Simulation summary

An O atom (bonded to 2 In, 1 Ga and 1 Zn; 3.45 Å from the defect) at an O vacancy holding one H (charge +1; as H on metal; the missing O was bonded to 3 In; nearest metals In at 2.0 Å, In at 2.3 Å, In at 2.5 Å, Zn at 3.6 Å and In at 3.7 Å) in a-In–Ga–Zn–O with cation ratio In:Ga:Zn = 3:1:2 was studied in DFT (r2SCAN) (remark: not checked against measurements; a learned potential made the glass; without the cell's charged background, about 0.2 eV higher per unit of positive charge; with the core hole its sign may differ), where its O 1s XPS binding energy shift (initial-state approximation) referenced to the mean of all O sites in the defect-free film equals 0.15 eV and its initial-state chemical shift of the O 1s XPS binding energy from the same atom's defect-free value equals -0.36 eV.
An O atom (bonded to 1 In and 2 Zn; to 1 In and 3 Zn without the defect; 3.70 Å from the defect) at an O vacancy (charge 0; the missing O was bonded to 1 Ga and 2 Zn; nearest metals Zn at 1.6 Å, Ga at 1.7 Å, Zn at 1.8 Å, Zn at 2.7 Å and Zn at 3.3 Å) in amorphous InGaZnO₄ was studied in DFT (r2SCAN) (remark: not checked against measurements; a learned potential made the glass; with the core hole its sign may differ), where its O 1s XPS binding energy shift (initial-state approximation) referenced to the mean of all O sites in the defect-free film equals 0.02 eV and its initial-state chemical shift of the O 1s XPS binding energy from the same atom's defect-free value equals -0.19 eV.
An O atom (bonded to 1 In and 2 Zn; 3.80 Å from the defect) at interstitial H (charge -1; as H on metal; nearest metals Zn at 1.6 Å, In at 2.0 Å, Zn at 3.0 Å, Ga at 3.1 Å and Zn at 3.2 Å) in amorphous In-Ga-Zn oxide (In:Ga:Zn = 5:1:6) was studied in DFT (r2SCAN) (remark: not checked against measurements; a learned potential made the glass; usually not the lowest form at this charge; without the cell's charged background, about 0.2 eV higher per unit of positive charge; with the core hole its sign may differ), where its O 1s XPS binding energy shift (initial-state approximation) referenced to the mean of all O sites in the defect-free film equals 0.34 eV and its initial-state chemical shift of the O 1s XPS binding energy from the same atom's defect-free value equals 0.05 eV.
An O atom (bonded to 2 In and 2 Zn; 3.81 Å from the defect) at interstitial H (charge +1; as a hydroxyl; nearest metals Zn at 2.4 Å, Zn at 2.6 Å, Zn at 2.6 Å, In at 2.7 Å and In at 2.8 Å) in amorphous oxide of In and Zn in the atomic ratio 1:2 was studied in DFT (r2SCAN) (remark: not checked against measurements; a learned potential made the glass; without the cell's charged background, about 0.2 eV higher per unit of positive charge; with the core hole its sign may differ), where its O 1s XPS binding energy shift (initial-state approximation) referenced to the mean of all O sites in the defect-free film equals 0.55 eV and its initial-state chemical shift of the O 1s XPS binding energy from the same atom's defect-free value equals 0.12 eV.
An O atom (bonded to 1 Ga and 2 Zn; 3.88 Å from the defect) at an O vacancy (charge +2; the missing O was bonded to 2 In and 2 Zn; nearest metals Zn at 2.0 Å, In at 2.4 Å, In at 2.4 Å, Zn at 3.0 Å and Ga at 3.4 Å) in amorphous In-Ga-Zn oxide (In:Ga:Zn = 1:1:2) was studied in DFT (r2SCAN) (remark: not checked against measurements; a learned potential made the glass; includes a lasting rearrangement of the glass; without the cell's charged background, about 0.2 eV higher per unit of positive charge; with the core hole its sign may differ), where its O 1s XPS binding energy shift (initial-state approximation) referenced to the mean of all O sites in the defect-free film equals -0.33 eV and its initial-state chemical shift of the O 1s XPS binding energy from the same atom's defect-free value equals 0.08 eV.
Within DFT (r2SCAN), an O atom (bonded to 1 In, 1 Ga and 1 Zn; 3.93 Å from the defect) at an O vacancy holding two H (charge +2; as one H on metal and a hydroxyl; the missing O was bonded to 1 In and 2 Ga; nearest metals Ga at 2.0 Å, In at 2.0 Å, Ga at 2.5 Å, Zn at 3.5 Å and Ga at 3.5 Å) in a-In–Ga–Zn–O with cation ratio In:Ga:Zn = 2:3:1 (remark: not checked against measurements; a learned potential made the glass; without the cell's charged background, about 0.2 eV higher per unit of positive charge; with the core hole its sign may differ) is found to have an O 1s XPS binding energy shift (initial-state approximation) referenced to the mean of all O sites in the defect-free film of -0.05 eV and an initial-state chemical shift of the O 1s XPS binding energy from the same atom's defect-free value of 0.22 eV.
Within DFT (r2SCAN), an O atom (bonded to 2 In, 1 Ga and 1 Zn; 2.93 Å from the defect) at an O vacancy holding one H (charge +1; as H on metal; the missing O was bonded to 1 Ga and 3 Zn; nearest metals Zn at 1.7 Å, Zn at 1.9 Å, Zn at 2.1 Å, Ga at 2.7 Å and In at 3.5 Å) in a-In–Ga–Zn–O with cation ratio In:Ga:Zn = 1:2:1 (remark: not checked against measurements; a learned potential made the glass; without the cell's charged background, about 0.2 eV higher per unit of positive charge; with the core hole its sign may differ) is found to have an O 1s XPS binding energy shift (initial-state approximation) referenced to the mean of all O sites in the defect-free film of -0.09 eV and an initial-state chemical shift of the O 1s XPS binding energy from the same atom's defect-free value of 0.18 eV.
Within DFT (r2SCAN), an O atom (bonded to 1 Ga and 3 Zn; 3.64 Å from the defect) at an O vacancy (charge 0; the missing O was bonded to 1 In, 1 Ga and 1 Zn; nearest metals Zn at 1.5 Å, Ga at 1.7 Å, In at 2.1 Å, Ga at 2.9 Å and Zn at 3.5 Å) in a-In–Ga–Zn–O with cation ratio In:Ga:Zn = 2:1:1 (remark: not checked against measurements; a learned potential made the glass; with the core hole its sign may differ) is found to have an O 1s XPS binding energy shift (initial-state approximation) referenced to the mean of all O sites in the defect-free film of 0.43 eV and an initial-state chemical shift of the O 1s XPS binding energy from the same atom's defect-free value of -0.07 eV.
Within DFT (r2SCAN), an O atom (bonded to 4 In; 3.37 Å from the defect) at interstitial H (charge +1; as a hydroxyl; nearest metals In at 2.6 Å, In at 2.7 Å, In at 2.8 Å, In at 2.9 Å and In at 3.0 Å) in amorphous In-Ga oxide (In:Ga = 3:1) (remark: not checked against measurements; a learned potential made the glass; includes a lasting rearrangement of the glass; without the cell's charged background, about 0.2 eV higher per unit of positive charge; with the core hole its sign may differ) is found to have an O 1s XPS binding energy shift (initial-state approximation) referenced to the mean of all O sites in the defect-free film of 0.14 eV and an initial-state chemical shift of the O 1s XPS binding energy from the same atom's defect-free value of -0.07 eV.